Ni2Pt3Au (space group P4/mmm) | r2SCAN (remark: metallic, and in good metals electrons carry most of the heat) | K/G: 3.27 | speed of longitudinal sound waves: 4.20 km/s | transverse elastic wave velocity vt: 1.96 km/s | average elastic wave velocity vm: 2.21 km/s | Debye temperature θD: 271 K | minimum lattice thermal conductivity κ_min: 0.77 W m⁻¹ K⁻¹
Ba4PtO (space group Cmcm) | r2SCAN (remark: metallic, and in good metals electrons carry most of the heat) | K/G: 2.15 | speed of longitudinal sound waves: 2.35 km/s | transverse elastic wave velocity vt: 1.26 km/s | average elastic wave velocity vm: 1.41 km/s | Debye temperature θD: 118 K | minimum lattice thermal conductivity κ_min: 0.21 W m⁻¹ K⁻¹
Y2ZrPt2 (space group P4/mbm) | r2SCAN (remark: metallic, and in good metals electrons carry most of the heat) | K/G: 3.49 | speed of longitudinal sound waves: 3.99 km/s | transverse elastic wave velocity vt: 1.82 km/s | average elastic wave velocity vm: 2.05 km/s | Debye temperature θD: 216 K | minimum lattice thermal conductivity κ_min: 0.53 W m⁻¹ K⁻¹
ordered La₂PTe₀.₅S₀.₅ (space group P2/m) | r2SCAN+rVV10 (remark: metallic, and in good metals electrons carry most of the heat) | K/G: 1.79 | speed of longitudinal sound waves: 4.79 km/s | transverse elastic wave velocity vt: 2.71 km/s | average elastic wave velocity vm: 3.01 km/s | Debye temperature θD: 294 K | minimum lattice thermal conductivity κ_min: 0.61 W m⁻¹ K⁻¹
YRhIn₅ (space group P4/mmm) | r2SCAN (remark: metallic, and in good metals electrons carry most of the heat) | K/G: 2.00 | speed of longitudinal sound waves: 4.07 km/s | transverse elastic wave velocity vt: 2.23 km/s | average elastic wave velocity vm: 2.48 km/s | Debye temperature θD: 261 K | minimum lattice thermal conductivity κ_min: 0.59 W m⁻¹ K⁻¹
ScRhIrGa (space group Pmmm) | r2SCAN (remark: metallic, and in good metals electrons carry most of the heat) | K/G: 2.49 | speed of longitudinal sound waves: 5.10 km/s | transverse elastic wave velocity vt: 2.61 km/s | average elastic wave velocity vm: 2.92 km/s | Debye temperature θD: 353 K | minimum lattice thermal conductivity κ_min: 0.95 W m⁻¹ K⁻¹
PrGaO3 (space group Pnma) | r2SCAN | K/G: 2.04 | speed of longitudinal sound waves: 6.41 km/s | transverse elastic wave velocity vt: 3.50 km/s | average elastic wave velocity vm: 3.90 km/s | Debye temperature θD: 511 K | minimum lattice thermal conductivity κ_min: 1.4 W m⁻¹ K⁻¹
alphaII-VO(PO₄) | r2SCAN+rVV10 | K/G: 1.02 | speed of longitudinal sound waves: 5.82 km/s | transverse elastic wave velocity vt: 3.79 km/s | average elastic wave velocity vm: 4.16 km/s | Debye temperature θD: 552 K | minimum lattice thermal conductivity κ_min: 1.5 W m⁻¹ K⁻¹